Computed values

PBEsol gives LiPtInGa (space group F-43m) a formation energy of -0.6 eV/atom.

PBEsol predicts that AuNiPdGe (space group P3m1) has a formation energy of 0.0 eV/atom.

r2SCAN gives NbZr3O8 (space group I4/mmm) a formation energy of -3.4 eV/atom.

PBEsol gives ordered MgSn0.5Ge0.5O2 (space group Cm) a formation energy of -1.8 eV/atom.